First-principles data

1. 1T-chromium ditelluride, ultrathin sheet, 1 layer: rev-vdW-DF2 nearest-neighbor distance averaged over all atoms 2.687 angstrom, vertical height h between the lowest and highest atoms 3.310 angstrom, unit-cell parameter a 3.667 angstrom
2. AlC3Ta2Ti2 in P3m1: rSCAN electronic DOS in a window of about ±0.4 eV centered on the Fermi energy 0.276 states/eV per atom
3. PRhTa in Pnma, As_P, 1 in 8: r2SCAN unit-cell parameter a 6.340 angstrom, unit-cell parameter b 3.734 angstrom, lattice parameter c 7.216 angstrom, mean distance between the dopant and its 9 nearest neighbours 2.622 angstrom, relative change in mean atomic volume 1.229 %
4. CuIn2S2Se2 in C2: HSE06 electronic DOS in a window of about ±0.4 eV centered on the Fermi energy 0.553 states/eV per atom
5. NbTiV in P4/nmm, neutral v_Nb, 24-atom cell, from the pure elements: r2SCAN energy of formation 2.17 eV
6. FeGeHf in I4/mmm, (100) facet, 3.7 Å film: r2SCAN net magnetization 0.54 μ_B/atom
7. BLa2Pd6 in R-3m, (0001) facet, 5.1 Å film: PBEsol electronic DOS in a window of about ±0.2 eV centered on the Fermi energy 0.370 states/eV per atom
8. N4Ta3Ti5 in P4mm, W_Ti (site 1 of 5), 1 in 20: r²SCAN+SOC electronic DOS in a window of about ±0.4 eV centered on the Fermi energy 0.620 states/eV per atom
9. MgGaAlSe2TeS in P1: r2SCAN harmonic average of the effective mass of holes over crystal directions 1.077 m_0, GH 20.57 GPa, polycrystalline Young's modulus (Hill) 52.21 GPa, energy of mixing ΔE_mix (reference states: MgGaAlSe2Te2 and MgGaAlSe2S2, both in space group C2) 9.622 meV/atom, ν (Hill average) 0.269, longitudinal acoustic velocity (polycrystalline average) 4.070 km s⁻¹
10. Cu3MoSe4 in P-43m, neutral Se_Mo, 32-atom cell: HSE06 electronic DOS in a window of about ±0.4 eV centered on the Fermi energy 0.521 states/eV per atom
11. Hg3Se2Te in Cmc2_1: r2SCAN enthalpy of formation -0.22 eV/atom
12. Ag4Al3Cu in P2/m: PBEsol computed bandgap energy 0.00 eV
13. HgMg2Se2Te in Cmc2_1: SevenNet-0 (machine-learned potential) bulk modulus B0 40 GPa
14. Au5MgSr in I-4m2, (100) facet, 14.3 Å film: r2SCAN nearest-neighbor distance averaged over all atoms 2.818 angstrom, slab thickness d between the centres of the outermost atoms 13.35 angstrom, shortest interatomic distance 2.676 angstrom
15. Au2CaIn3Y2Zn in Imm2: HSE06 electronic DOS in a window of about ±0.4 eV centered on the Fermi energy 0.342 states/eV per atom
16. CHf2N in P4/nmm: AM05 electronic DOS in a window of about ±0.2 eV centered on the Fermi energy 0.183 states/eV per atom
17. Ba4LaO5 in I4: PBEsol bulk modulus B0 77 GPa
18. As4Ga4InP in R3m, (11-20) facet, 8.1 Å film: LDA ionization potential 5.12 eV
19. CuGaPt2 in I4/mmm, (100) facet, 9.9 Å film: r2SCAN (remark: doubtful) electronic DOS in a window of about ±0.2 eV centered on the Fermi energy 0.376 states/eV per atom
20. inverse perovskite InNTi3, Rh_In, 1 in 8: PBEsol (remark: doubtful: the moment doesn't fit the electron count, so bands are partly filled on this k-mesh) computed highest occupied to lowest unoccupied eigenvalue gap 0.000 eV
21. Mo3Ta4W2 in P-3m1, (10-10) facet, 15.6 Å film: GAM electronic DOS in a window of about ±0.2 eV centered on the Fermi energy 0.861 states/eV per atom
22. Al4InY5 in P4/mmm, (110) facet, 10.1 Å film: r2SCAN surface energy 1.08 J/m²
23. K2Pt in Fm-3m: r2SCAN unit-cell parameter a 7.547 angstrom
24. CaCu6Y2 in P6/mmm, (10-10) facet, 6.3 Å film: PBEsol (remark: doubtful) electronic DOS in a window of about ±0.2 eV centered on the Fermi energy 0.742 states/eV per atom